Simulation summary

With DFT-PBEsol, we obtain for a (110)-oriented film of ZrAuGa (around 13 angstroms thick, outermost gallium swapped out for indium) a density of states N(E) averaged over approximately E_F ± 0.2 eV of 0.662 states/eV per atom. With DFT-r2SCAN, we obtain for an orthorhombic CaNiGa₄(0 0 1) slab in Pmma, #51 (20.5 Å thick layer) a density of states N(E) averaged over approximately E_F ± 0.2 eV of 0.247 states/eV per atom. With r2SCAN+SOC, we obtain for a rhombohedral LaPdGaAl(112̄0) slab in R3m, #160 (4.2 Å thick layer) a density of states N(E) averaged over approximately E_F ± 0.2 eV of 1.158 states/eV per atom. With DFT-HSE06, we obtain for the (110) surface of Hf4MoPd3 in P4/mmm (6.9 Å film) (remark: doubtful) a density of states N(E) averaged over approximately E_F ± 0.2 eV of 0.721 states/eV per atom. With DFT-PBEsol, we obtain for a tetragonal RhCo₄Ga₅(1 1 0) slab in P4/mmm, #123 (6.1 Å thick layer) a density of states N(E) averaged over approximately E_F ± 0.2 eV of 0.768 states/eV per atom and a maximum local spin moment of 0.339 μB. With DFT (LDA), we obtain for tetragonal SrPd₂GaSi in P4/nmm, #129 a density of states N(E) averaged over approximately E_F ± 0.2 eV of 0.599 states/eV per atom. With DFT-HSE06, we obtain for an orthorhombic NbW₃Mo₈(0 1 0) slab in Cmmm, #65 (14.1 Å thick layer) a density of states N(E) averaged over approximately E_F ± 0.2 eV of 0.570 states/eV per atom. With DFT-PBEsol, we obtain for a tetragonal La₂Sb(1 0 0) slab in P4/nmm, #129 (9.2 Å thick layer) a density of states N(E) averaged over approximately E_F ± 0.2 eV of 1.354 states/eV per atom. With HSE03, we obtain for a (110)-oriented film of Ti₃WIr₂ (t_film ≈ 9 Å, surface ∥ parent {110}_cubic, outermost Ir → Co) a density of states N(E) averaged over approximately E_F ± 0.2 eV of 0.770 states/eV per atom. With DFT-r2SCAN, we obtain for the (100) surface of CaGe3 in I4/mmm (7.6 Å film) a density of states N(E) averaged over approximately E_F ± 0.2 eV of 0.384 states/eV per atom. With DFT (LDA), we obtain for cubic TiNb₂Mo in F4̄3m, #216 a density of states N(E) averaged over approximately E_F ± 0.2 eV of 1.523 states/eV per atom and an average v_F of 4.435 10⁵ m/s. Calculations on the (110) surface of ScNi2Zn in P4/mmm (6.6 Å film) with DFT (LDA) (remark: doubtful) yield a density of states N(E) averaged over approximately E_F ± 0.2 eV of 0.408 states/eV per atom. With DFT-HSE06, we obtain for a (010) film of Ru3Ga2Al (about 13 Å thick ({110} on the underlying cubic axes), with Ge for the outermost Ga) a density of states N(E) averaged over approximately E_F ± 0.2 eV of 0.502 states/eV per atom. Calculations on a tetragonal HfAgZn(0 0 1) slab in P4/nmm, #129 (10.7 Å thick layer) with DFT (LDA) yield a density of states N(E) averaged over approximately E_F ± 0.2 eV of 1.199 states/eV per atom. Calculations on an orthorhombic TiTaMo₄(1 0 0) slab in Cmmm, #65 (4.4 Å thick layer) with DFT-r2SCAN yield a density of states N(E) averaged over approximately E_F ± 0.2 eV of 1.492 states/eV per atom. With DFT-PBEsol, we obtain for a monoclinic ordered Ta₀.₅Nb₀.₅Co(0 1 0) slab in P2₁/m, #11 (5.9 Å thick layer) a density of states N(E) averaged over approximately E_F ± 0.2 eV of 1.111 states/eV per atom.